DFT results

Calculations on orthorhombic Ca2As2O7 (#74) with r²SCAN, without spin-orbit coupling, over all directions yield a m_e* of 0.35 m0.

With r2SCAN, we obtain for rhombohedral Li2Sn2Te3 (#166) (carriers: holes, per-atom: 0.05) a superconducting T_c at 0.05 holes/atom (r2SCAN) of 3.3 K, a r2SCAN-based critical temperature for superconductivity in anisotropic theory under p-type doping of 0.05 holes per atom of 3.5 K, a λ (r2SCAN, 0.05 holes/atom) of 0.74 and a logarithmic average phonon frequency ω_log at 0.05 holes per atom in r2SCAN of 7.8 meV.